Computed values

[HSE06] Ba₂HgSb₂ in Cmc2₁, neutral mercury monovacancy, 30-atom cell (remark: doubtful: the k-mesh, or the interpolation on it, may be too coarse): theoretical largest spacing between adjacent energy levels near the Fermi level = 0.552 eV